Computed values

We ran r2SCAN-D4//ωB97X-D3(BJ) on the gas-phase dissociative electron attachment e⁻ + WO2H → W(O)H + O⁻ (remark: not checked against measurements) and found that its thermodynamic threshold energy at 0 K is 6.08 eV.

When the gas-phase dissociative electron attachment e⁻ + EtCHO → CH2CHO + CH3⁻ (parent molecule: propanal) is calculated with B2GP-PLYP-D3(BJ)//ωB97X-D3(BJ) (remark: not checked against measurements), the thermodynamic threshold energy at 0 K is 3.54 eV.